Computed values

* amorphous SiO2 with 4.1 F per nm², etch step (*O)2SiF2 + H(g) → (*O)SiF2• + *OH (H• breaking the Si-O back bond, from the O side), at a site with one Si that starts bonded to F at 1.56, F at 1.58, O at 1.60 and O at 1.61 Å, whose 1.61 Å bond breaks, 1.45 nm² cell: r2SCAN+rVV10 (remark: not checked against measurements; one patch of a glass that a learned potential made; one site of one small amorphous model; the surface is metastable, as it has a lower form) E_ads of the reactant (negative if bound) -0.03 eV
* Si(100)-2×1 with the dangling bond of every dimer atom saturated by one F, etch step F2(g) → 2 F (together on the site's own Sn), with the surface's Si-Sn parted, and Si-F formed, and Sn-F parted (the first reaction of F2 near the Sn-Si dimer bond of (*Si)2(*SiF)SnF; Sn in place of the reacting Si atom), 1.18 nm² cell: RPBE//r2SCAN+rVV10 (remark: not checked against measurements) E_ads of the reactant (negative if bound) 0.16 eV, product energy relative to the separated reactants -5.49 eV
* Ge(100)-2×1 with the dangling bond of every dimer atom saturated by one H, etch step F2(g) → 2 F (together on a further Ge), with the surface's Ge-Ge parted (the first reaction of F2 near the Ge-Ge dimer bond of (*Ge)2(*GeH)GeF), 1.28 nm² cell: RPBE//r2SCAN+rVV10 (remark: not checked against measurements; a state is metallic, and so sensitive to the k-mesh; a state may be no true minimum; a structure isn't fully relaxed) E_ads of the reactant (negative if bound) -0.09 eV